compound & symmetry & theory & atomic volume [A^3/atom] \\
\hline
SnGaMo3Zr3 & R3 & MACE-MPA-0 (machine-learned potential) & 18.5 \\